Calculated properties

Formula  Space group  Case  Method  Remark  Result
hexagonal ZnSrSi  P-6m2  on the lattice of LaZnSi  DFT (PBEsol)  -  bulk modulus 70 GPa
tetragonal FeLaMg$_2$Ba  P4/mmm  -  BEEF-vdW  -  volume 28.9 Å³ per atom
cubic caesium bromide (CsBr)  Pm-3m  on the lattice of TlBr  DFT-LDA  -  mean electron effective mass 0.43 electron masses
monoclinic WNiSe$_4$  P2/c  +1.5% uniaxial strain along [100]  r2SCAN+rVV10  -  density of states within about 0.4 eV of the Fermi level 0.611 states/eV per atom; energy relative to the unstrained cell 1.116 meV/atom; uniaxial stress, positive in tension 1.364 GPa
Na2Li2HfS2O2  C2/m  -  DFT (r2SCAN)  -  hole mass (harmonic mean over directions) 0.666 m_e
tetragonal Ga$_4$Au$_3$NiCa$_2$  P-4m2  +3.6% biaxial strain in the (100) plane  TASK  doubtful  density of states within about 0.2 eV of the Fermi level 0.438 states/eV per atom
orthorhombic CrNbB$_2$  Amm2  -  SCAN  -  density of states within about 0.2 eV of the Fermi level 0.506 states/eV per atom; mean Fermi velocity 3.920 10⁵ m/s
ScPd4ZnGa2  I-4m2  -  DFT (r2SCAN)  -  density of states within about 0.4 eV of the Fermi level 0.322 states/eV per atom; energy relative to the P4/mmm order with 100% unlike pairs -8.596 meV/atom
tetragonal Zr$_3$SnSr$_2$O$_9$  P4/mmm  -  MACE-MPA-0 (machine-learned potential)  -  formation energy -3.04 eV per atom
rhombohedral In$_2$Sc$_2$BN$_5$  R3m  -  DFT (r2SCAN)  -  density 6.173 g/cm³; mean distance to the nearest neighbour 2.182 Å; lattice constant a 3.137 Å; lattice constant c 37.92 Å; mean distance from the B site to its 6 nearest neighbours 2.042 Å
monoclinic C$_2$H$_4$N$_4$  P2$_1$/c  -  DFT-LDA  -  mean electron effective mass 1.07 electron masses
monoclinic Co$_2$Zr$_3$Sc$_2$  C2/m  at 6 GPa  N12  -  calculated band gap 0.00 eV
hexagonal dipalladium silicide (Pd$_2$Si)  P6$_3$/mmc  at 20 GPa  vdW-DF  -  density of states within about 0.2 eV of the Fermi level 0.393 states/eV per atom
rhombohedral sodium hydrogen fluoride (NaHF$_2$)  R-3m  -  DFT-LDA  -  bulk modulus 44 GPa
trigonal InCdKCl$_6$  P312  on the lattice of RbCdInCl6  hybrid DFT (HSE06)  -  calculated smallest direct gap 5.036 eV
orthorhombic NiTiSi$_3$  Cmmm  -  hybrid DFT (HSE06)  -  volume 14.0 Å³ per atom
cubic barium plutonate  -  -  PBEsol+SOC  doubtful  density of states within about 0.2 eV of the Fermi level 0.725 states/eV per atom
LaInS2  R-3m  at 1 GPa  TM  -  volume 27.6 Å³ per atom
tetragonal GaNiCoTa  P-42m  -  PET-OMat-S (machine-learned potential)  -  bulk modulus 198 GPa
monoclinic C$_{10}$H$_{10}$Cl$_6$IN$_2$P  C2/m  -  r2SCAN+D4  -  mean electron effective mass 1.22 electron masses
orthorhombic Ga$_4$PtIrSr$_2$  Amm2  -  DFT-LDA  doubtful: it includes the strain energy of another functional's geometry  formation energy -0.67 eV per atom
Al3NbO7  Pnma  -  DFT (r2SCAN)  doubtful  mean electron effective mass 2.80 electron masses
tetragonal CuTiSc$_2$  P4/mmm  -  AM05  -  calculated band gap 0.00 eV
VS  Pnma  -  SCAN+rVV10  -  density of states within about 0.2 eV of the Fermi level 0.861 states/eV per atom